Computed values

[transition-state theory on optB88-vdW//r²SCAN+rVV10] amorphous HfO2 with 6.7 OH per 100 Å² of surface, reaction O-H* + Hf(NO3)4 → O-Hf(NO3)3* + HNO3 at a full inhibitor layer of aniline (bound by aniline + OH* → C6H6N* + H2O; 4.2 per nm²), less one molecule per cell,, surface cell area 1.19 nm², p = 10 Pa (remark: not checked against measurements; from a constrained structure, not a true saddle; one patch of a glass that a learned potential made; with estimated vibrations): log10 of the net rate per site in s⁻¹, ignoring competing reactions (150 °C) = 2.1, log10 of the net rate per site in s⁻¹, ignoring competing reactions (250 °C) = 1.0, log10 of the net rate per site in s⁻¹, ignoring competing reactions (350 °C) = 0.3
[optB88-vdW//r²SCAN+rVV10] bare W(110) slab, tris(dimethylamino)silane adsorbed on a full inhibitor layer of aniline (bound by aniline → C6H6N* + ½ H2; 2.7 per nm²), less one molecule per cell,, lateral cell area: 1.48 nm² (remark: not checked against measurements): molecular adsorption energy (negative if bound) = -1.18 eV
[rev-vdW-DF2//r²SCAN+rVV10] bare Ru(0001), bis(cyclopentadienyl)cobalt adsorbed on a full inhibitor layer of acetylacetone (enol) (bound by Hacac → C5H7O2* + ½ H2; 2.5 per nm²), less one molecule per cell,, 1.57 nm² cell (remark: not checked against measurements): molecular adsorption energy (negative if bound) = -1.10 eV
[transition-state theory on rev-vdW-DF2//r²SCAN+rVV10] methylated a-SiO2 slab modeling SiOCH, bearing 2.8 Si-CH3 groups and 1.4 OH groups per nm², reaction O-H* + Ir(MeCp)(chd) → O-Ir(MeCp)(chd·H)* (Ir(MeCp)(chd) = (1,3-cyclohexadiene)(methylcyclopentadienyl)iridium), surface cell area 1.45 nm², p = 10 Pa (remark: this method missed its lab check on sticking probabilities; one patch of a glass that a learned potential made; the product can fall back, so it assumes a further step that takes 1 s; the slab may have a lower form): log10 of the net rate per site in s⁻¹, ignoring competing reactions (150 °C) = -11.6, log10 of the net rate per site in s⁻¹, ignoring competing reactions (250 °C) = -12.4, log10 of the net rate per site in s⁻¹, ignoring competing reactions (350 °C) = -12.9, log10 of the net rate per site in s⁻¹, ignoring competing reactions (450 °C) = -13.3
[rev-vdW-DF2//r²SCAN+rVV10] TiN(100) (clean surface), Si2Cl6 adsorbed on a full inhibitor layer of aniline (bound by aniline → C6H6N* + ½ H2; 4.5 per nm²), less one molecule per cell,, lateral cell area: 1.78 nm² (remark: not checked against measurements; it binds more strongly between the inhibitors): molecular adsorption energy (negative if bound) = -0.49 eV